adsorption system of HI on hydroxylated ZrO2(-111) (monoclinic phase), 4.5 bridging OH nm^-2, molecular adsorption, coverage 0.75 nm⁻² | r²SCAN+rVV10 (remark: at best metastable, as a reacted form is lower in r2SCAN+rVV10) | q_ads (Bader, net): 0.03 e | vacuum level shift ΔE_vac due to adsorption: -0.17 eV
gaseous As(tBu)Cl2, name: (tert-butyl)dichloroarsine | binary-encounter-Bethe (BEB) theory on Hartree-Fock orbitals with an ωB97M-V threshold (remark: not checked against measurements) | total electron impact ionisation cross-section at 70 eV: 19.8 Å² | total electron impact ionisation cross-section at 100 eV: 19.1 Å² | total electron impact ionisation cross-section at 200 eV: 14.9 Å² | total electron impact ionisation cross-section at 500 eV: 8.59 Å² | total electron impact ionisation cross-section at 1000 eV: 5.17 Å²
gaseous SiFI3 | PBE0-D3(BJ) | Si–F distance: 1.59 angstrom | Si–I distance: 2.42 angstrom
TiCl4(ads) on bare β-phase Mo2N(001), molecular adsorption, coverage 0.69 nm⁻² | vdW-DF2 (remark: the surface is metastable, as it has a lower form) | shortest Ti_ads–Mo_surf bond distance: 2.93 angstrom
the reaction Mo(PF2)(PF3)* → Mo(PF2)* + PF3* on Mo(110) | harmonic transition-state theory on r²SCAN+rVV10//rev-vdW-DF2 (remark: the same calculation in rev-vdW-DF2 missed its lab check on barriers; no saddle was found on the path) | lg(k_fwd/s⁻¹) at 200 °C: 7.7 | lg(k_fwd/s⁻¹) at 300 °C: 8.8 | lg(k_fwd/s⁻¹) at 400 °C: 9.6 | log10 of the site-normalized backward rate constant in s⁻¹ at unit coverages, 300 °C: 12.9
gas-phase ion-pair formation e⁻ + MoMeF4 → MoF4⁻ + CH3⁺ + e⁻ | PBE0-D3(BJ)//ωB97X-D3(BJ) (remark: not checked against measurements) | thermodynamic threshold (T = 0 K): 9.48 eV
AbbA CaB stacking configuration of the parallel PtSe2-on-GaSe bilayer, atomic planes listed from the bottom, A/B/C for anions, layers strained to share one in-plane unit cell | optB86b-vdW (remark: not checked against measurements) | calculated VBM–CBM gap: 1.09 eV
monoclinic HfO2 [P21/c], vacancy on O's site, threefold O site, neutral, 1e20 defects/cm³, averaged over directions | r²SCAN + T-matrix and Boltzmann transport (remark: this method missed its lab check; the host's anharmonic force constants fit less well than usual; a lower structure may have been missed; this charge state may not be the stable one) | κ_lat(200 K): 17.5 W/mK | κ_lat(400 K): 8.67 W/mK | κ_lat(600 K): 5.96 W/mK